According to r²SCAN+rVV10, a surface O atom (bonded to 2 Al, and to Mg of the adsorbate; level with the adsorbate-free surface's top heavy atom) beside the adsorbed product of the step O-H* + MgCp2 → O-Mg(C5H5)* + CpH on hydroxylated α-Al2O3(0001), with 15.3 bridging OH per nm² (coverage 0.73 per nm²) (remark: the product may have lower forms) has a shortest O–Al bond length of 1.75 Å, a longest O–Al bond length of 1.82 Å and a substrate–adsorbate bond distance d(O–Mg) of 1.88 Å.